First-principles data

optB88-vdW//r2SCAN+rVV10 gives the reaction O-[C3H9Si]* + Hf(OtBu)4 → O-Hf(OtBu)3* + [C3H9Si]OtBu (Hf(OtBu)4 = tetrakis(tert-butoxo)hafnium) at a full inhibitor layer of (dimethylamino)trimethylsilane (bound by SiMe3(NMe2) + H* → SiC3H9* + C2H7N; 2.5 per nm²), less one molecule per cell, on amorphous HfO$_{2}$ with 6.7×10¹⁴ OH/cm² (1.19 nm² cell) (remark: not checked against measurements; one patch of a glass that a learned potential made) a reaction energy (from the separated reactants to the adsorbed products) of -1.12 eV.
HSE06-D3(BJ)//r2SCAN+rVV10 gives the reaction O-H* + MoOCl4 → O-MoOCl3* + HCl at a full inhibitor layer of acetylacetone (enol) (bound by Hacac + OH* → C5H7O2* + H2O; 3.6 per nm²) on amorphous Al$_{2}$O$_{3}$ with 7.2×10¹⁴ OH/cm² (1.11 nm² cell) (remark: not checked against measurements; a product has no bond to the surface, and might desorb; one patch of a glass that a learned potential made; the slab has a lower form) a reaction energy (from the separated reactants to the adsorbed products) of 0.96 eV and a reaction energy (from the separated reactants to the separated products) of -0.12 eV.
r2SCAN+rVV10//rev-vdW-DF2 predicts that dissociation of adsorbed AlHCl$_{2}$ into adsorbed AlHCl and an adsorbed Cl atom on Al-terminated γ-TiAl(110) (remark: this method puts whole depositions too far uphill; the slab's lower magnetic state isn't used) has a reaction energy (each species adsorbed separately) of 0.35 eV.
r2SCAN+rVV10 gives the reaction [C2H5O]* + HfCl4 → Cl* + [C2H5O]HfCl3 at a full inhibitor layer of ethanol (bound by EtOH → C2H5O* + ½ H2; 5.9 per nm²) on bare Mo(110) (1.54 nm² cell) (remark: not checked against measurements) a reaction energy (from the separated reactants to the adsorbed products) of -1.35 eV.
rev-vdW-DF2//r2SCAN+rVV10 predicts that the reaction SiH2Cl* + H* → SiH2* + HCl(g) (elimination from an adsorbed fragment; the group's Cl leaves with the other site's H, and its Si atom bonds to that site) at two neighbouring rebonded atoms at a step's foot (Si-SiH2Cl and Si-H) on otherwise hydrogen-covered silicon (001)-(2×1) surface with SB steps in the rebonded configuration (4.73 nm² cell) (remark: not checked against measurements) has a reaction energy (to the separated products) of 1.93 eV, a reaction energy (to the adsorbed products, before desorption) of 1.73 eV and a desorption energy of the gaseous product of 0.20 eV.
ωB97M-V//r2SCAN+rVV10 with a CCSD(T) cluster correction gives the reaction O-AlMe2* → O-Al(CH2)* + CH4 (hydrogen transfer between ligands; following O-H* + AlMe3 → O-AlMe2* + CH4; the grafted Al is bonded to one O and one OH of the surface) on α-cristobalite SiO$_{2}$(101) with 4.9 single Si-OH groups per nm² (1.63 nm² cell) (remark: not checked against measurements; other bonds change too) a reaction energy (to the separated products) of -0.86 eV, a reaction energy (to the adsorbed products, before desorption) of -1.00 eV and a desorption energy of the gaseous product of 0.14 eV.
rev-vdW-DF2 gives CCCHCC* → CHCC* + C2* on Al/Ni-terminated NiAl(110) (remark: not checked against measurements) a reaction energy (each species adsorbed separately) of 0.43 eV.
rev-vdW-DF2 predicts that the reaction CH$_{3}$CH$_{2}$OH* + Cl* → CH$_{3}$CH$_{2}$O* + HCl* on the Ni(111) surface (remark: not checked against measurements) has a reaction energy (each species adsorbed separately) of 1.06 eV.
HSE06-D3(BJ)//r2SCAN+rVV10 predicts that the reaction Cl* + H* → HCl(g) (recombinative desorption) at the two atoms of one dimer (Si-Cl and Ge-H) on clean Si(001)-(2×1) apart from the reaction site (2.36 nm² cell) (remark: not checked against measurements) has a reaction energy (to the separated products) of 2.42 eV.
r2SCAN+rVV10 predicts that the reaction H* + H* → H2(g) (recombinative desorption) at neighbouring atoms of two dimers in one row (Si-H and Si-H) on otherwise bare Si(001)-2×1 with one P atom in the nearest like top site that isn't bonded to the site (2.36 nm² cell) (remark: not checked against measurements; a bare dimer is flat rather than buckled in some state) has a reaction energy (to the separated products) of 2.03 eV and a reaction energy (to the adsorbed products, before desorption) of 2.13 eV.
RPBE//r2SCAN+rVV10 predicts that the etch step Cl2(g) → 2 Cl (each on 1 Ru) (Cl2 breaking its Cl-Cl bond) on RuO$_{2}$ (110) surface, no adsorbates (1.18 nm² cell) (remark: not checked against measurements; its electronic state is in doubt; r2SCAN+rVV10's magnetism here may be an artefact) has a reaction energy (from the separated reactants to the product) of -1.90 eV.
rev-vdW-DF2//r2SCAN+rVV10 predicts that the reaction N-[C4H8O]* + HfI4 → N-HfI3* + [C4H8O]I* at a full inhibitor layer of butanal (bound by butanal → C4H8O*; 0.9 per nm²) on amorphous Si$_{3}$N$_{4}$ surface with 4.3 NH$_{2}$ nm⁻² and 4.3 NH nm⁻² (1.16 nm² cell) (remark: not checked against measurements; its edge-sharing tetrahedra may be unusually reactive; one patch of a glass that a learned potential made; the slab has a lower form) has a reaction energy (from the separated reactants to the adsorbed products) of -1.40 eV.
r2SCAN+rVV10//rev-vdW-DF2 predicts that cleavage of iodine from surface-bound Al(CH$_{3}$)ClI, with Al(CH$_{3}$)Cl and I both staying adsorbed, on θ-CuAl$_{2}$(001) terminated by aluminum (remark: this method puts whole depositions too far uphill) has a reaction energy (each species adsorbed separately) of -0.09 eV.
RPBE//rev-vdW-DF2 predicts that the reaction Ti(N(CH3)2)CpN* → TiCpN* + N(CH3)2* on N/Ti-terminated TiN(100) (remark: this method puts whole depositions too far uphill) has a reaction energy (each species adsorbed separately) of 0.89 eV.
r2SCAN+rVV10 gives the reaction acetone → C3H5O* + H* (by C-H scission) on bare W(110) (1.13 nm² cell) (remark: not checked against measurements) a reaction energy (from the separated reactants to the adsorbed products, with the surface annealed) of -2.92 eV.
r2SCAN+rVV10//rev-vdW-DF2 gives splitting of chemisorbed CH$_{3}$CHCH into adsorbed CH$_{2}$CHCH and a hydrogen adatom on Si-terminated MoSi$_{2}$(112) with the tetragonal structure (remark: not checked against measurements) a reaction energy (each species adsorbed separately) of -0.49 eV.